Calculated properties

compound  system  functional  remark  result
the reaction MoCl5* → MoCl4* + Cl* on Mo(321) precovered with 10.8 H per nm²  1.11 nm² cell  optB88-vdW//rev-vdW-DF2  the same calculation in rev-vdW-DF2 missed its lab check on clean surfaces' barriers; it may split as it lands; the saddle has no imaginary mode on a rigid slab; the layer rearranges into a higher form than its reference, and a lower one may exist; further bonds break past the saddle  activation energy from the adsorbed reactant 0.27 eV
reaction Al(iPr-amd)(CH3)* → Al(CH3)* + iPr-amd* on Al/Cu-terminated η2-CuAl(001) (axes b < c < a)  iPr-amd: N,N'-diisopropylacetamidinate  r2SCAN+rVV10//rev-vdW-DF2  the same calculation in rev-vdW-DF2 missed its lab check; the barrier may be far too high, as the path may not begin at the reactant's lowest pose  activation energy from the adsorbed reactant 1.54 eV
surface reaction CHC(C)OH_ads → CHC(C)O_ads + H_ads on single-crystal Ir(100)  -  RPBE//rev-vdW-DF2  -  activation energy from the adsorbed reactant 1.38 eV
SiH3CH3* → SiH2CH3* + H* on Si-terminated CoSi2(111) with 4.0 Cp nm⁻² preadsorbed  in-plane cell area 1.49 nm²  optB88-vdW//rev-vdW-DF2  the same calculation in rev-vdW-DF2 missed its lab check on clean surfaces' barriers; the layer has a lower arrangement that the search missed; the barrier may be too high, as the path starts above the reactants' lowest state; the saddle is mainly another motion than the bond's breaking  activation energy from the adsorbed reactant 1.34 eV; transition-state energy relative to the gas-phase reactant 0.87 eV
reaction Rh(hfac)(CO)2* → Rh(hfac)(CO)* + CO* on Rh(111) precovered with 23.5 B per nm²  1.57 nm² cell, hfac: hexafluoroacetylacetonate  RPBE//rev-vdW-DF2  the surface itself rearranges; the layer has a lower arrangement that the search missed; the barrier may be too high, as the path starts above the reactants' lowest state; the search may have missed a lower arrangement of the layer  activation energy from the adsorbed reactant 0.83 eV
reaction Al(Me-amd)(C2H5)2* → Al(Me-amd)(C2H5)* + C2H5* on Al-terminated NiAl(100)  Me-amd: N,N'-dimethylacetamidinate  rev-vdW-DF2  this method missed its lab check; a bond is so stretched that an adsorbate may be little more than its pieces  activation energy from the adsorbed reactant 0.51 eV
reaction Si2Cl6* → SiCl2SiCl3* + Cl* on Ni/Si-terminated NiSi(111) precovered with 5.2 Cl per nm²  in-plane cell area 1.16 nm²  optB88-vdW//rev-vdW-DF2  the same calculation in rev-vdW-DF2 missed its lab check on clean surfaces' barriers; the barrier may be too high, as the path starts above the reactants' lowest state; the layer rearranges into a higher form than its reference, and a lower one may exist; the search may have missed a lower arrangement of the layer  activation energy from the adsorbed reactant 1.58 eV; transition-state energy relative to the gas-phase reactant 0.91 eV; transition-state energy relative to that on the clean surface, both referenced to the gas phase 1.17 eV
surface step SiH2I2* → SiHI2* + H* on the Ni termination of δ-Ni2Si(100) (cell axes b < a < c) covered beforehand with 2.9 PF3 per nm²  in-plane cell area 1.05 nm²  RPBE//rev-vdW-DF2  the layer rearranges into a higher form than its reference, and a lower one may exist; a pose with a barely broken bond is lower; an adsorbate has partly split; an adsorbed state may be short-lived; it may split as it lands; the top lies below the separated reactants or products  activation energy from the adsorbed reactant -0.26 eV